Computed values

Crystal, System, Theory, Remark, Intrinsic coercive field from the path's steepest slope (forward) [MV/cm], Intrinsic coercive field from the path's steepest slope (backward) [MV/cm]
polar Pca2₁ Hf₀.₅Zr₀.₅O₂ containing Zn on 3.12% of cation sites together with compensating O-site vacancies on 1.56% of O sites, "(111) film, 0% biaxial strain, Zr₁₆Hf₁₅ZnO₆₃ SQS cell, homogeneous polarization switching with polar and spacer layers interchanged", DFT (LDA), the same calculation in r2SCAN+rVV10 missed its lab check; real films switch at far lower fields, 11.1, 9.6